First-principles data

Ba<sub>5</sub>Mn<sub>5</sub>O<sub>13</sub> (#83), at the lattice parameters of Sr<sub>5</sub>Mn<sub>5</sub>O<sub>13</sub>
functional: DFT-r2SCAN
mean nearest-neighbour (NN) spacing: 2.056 Å
mean first-shell distance at the Ba site: 2.791 Å

Ti5Hf (Amm2), on the lattice of Ti5Ta
functional: DFT-r2SCAN
mean nearest-neighbour (NN) spacing: 2.853 Å
mean Hf-site bond distance (CN = 12): 2.937 Å

NbB<sub>2</sub> (#166), at the lattice parameters of MoB<sub>2</sub>
functional: DFT-r2SCAN
mean nearest-neighbour (NN) spacing: 1.923 Å
mean Nb-site bond distance (CN = 10): 2.341 Å

Pd2CrTe4 (C2/m), spins up-up-down-down
functional: DFT-PBEsol
mean nearest-neighbour (NN) spacing: 2.677 Å

AlOCl, two-dimensional crystal, at the lattice parameters of VOCl
functional: DFT-r2SCAN
mean nearest-neighbour (NN) spacing: 2.065 Å
height difference Δz between the highest and lowest atoms: 4.869 Å
mean Al-site bond distance (CN = 6): 2.098 Å

MgHg3STe3 (R3m), on the lattice of MgCd3STe3
functional: DFT-r2SCAN
mean nearest-neighbour (NN) spacing: 2.713 Å
mean Hg-site bond distance (CN = 4): 2.758 Å

VCu3 (Pm-3m), on the lattice of VIr3
functional: DFT-PBEsol
mean nearest-neighbour (NN) spacing: 2.683 Å
mean Cu-site bond distance (CN = 12): 2.683 Å

Cd<sub>4</sub>Se<sub>3</sub>Te, two-dimensional crystal
functional: DFT-PBEsol
mean nearest-neighbour (NN) spacing: 2.759 Å
height difference Δz between the highest and lowest atoms: 3.513 Å
a-axis length: 3.906 Å
lattice parameter b: 7.827 Å
mean first-shell distance at the Cd site: 2.794 Å

SrPbO3 (I4/mcm), on the lattice of SrRuO3
functional: DFT-r2SCAN
mean nearest-neighbour (NN) spacing: 2.095 Å
mean Pb-site bond distance (CN = 6): 2.025 Å

Fe3Cu4 (R3), +4.5% biaxial strain in the (10-10) plane, other dimensions held
functional: DFT-PBEsol
mean nearest-neighbour (NN) spacing: 2.484 Å
shortest bond length from Cu to its first coordination sphere: 2.502 Å
largest Cu–ligand distance in the first coordination shell: 2.651 Å

MnPt2Al (Cmmm), +3% biaxial strain in the (010) plane, other dimensions held
functional: DFT-PBEsol
remark: not the ground state
mean nearest-neighbour (NN) spacing: 2.720 Å
shortest bond length from Pt to its first coordination sphere: 2.720 Å
largest Pt–ligand distance in the first coordination shell: 2.928 Å

Ca<sub>4</sub>Bi<sub>4</sub>O<sub>8</sub>IBr<sub>3</sub> (#8), (010) in-plane biaxial strain of -1.5%, no out-of-plane cell relaxation
functional: DFT-r2SCAN
mean nearest-neighbour (NN) spacing: 2.471 Å
shortest bond length from Ca to its first coordination sphere: 2.309 Å
largest Ca–ligand distance in the first coordination shell: 2.327 Å

Sc<sub>4</sub>Se<sub>3</sub>Te<sub>3</sub> (#166), (0001) in-plane biaxial strain of +1.5%, no out-of-plane cell relaxation
functional: HSE06+D3
mean nearest-neighbour (NN) spacing: 2.773 Å
shortest bond length from Sc to its first coordination sphere: 2.627 Å
largest Sc–ligand distance in the first coordination shell: 2.890 Å

Ga2Al5P4As3 (R3m), +1.5% biaxial strain in the (10-10) plane, other dimensions held
functional: DFT-HSE06
mean nearest-neighbour (NN) spacing: 2.413 Å
shortest bond length from As to its first coordination sphere: 2.440 Å
largest As–ligand distance in the first coordination shell: 2.488 Å

LaZn2GeC (Cmcm), +1.6% biaxial strain in the (001) plane, other dimensions held
functional: DFT-r2SCAN
mean nearest-neighbour (NN) spacing: 2.261 Å
shortest bond length from C to its first coordination sphere: 1.976 Å
largest C–ligand distance in the first coordination shell: 1.976 Å

Zn2Al3 (P-3m1), on the lattice of Au2Al3
functional: DFT-r2SCAN
mean nearest-neighbour (NN) spacing: 2.609 Å
mean Zn-site bond distance (CN = 8): 2.683 Å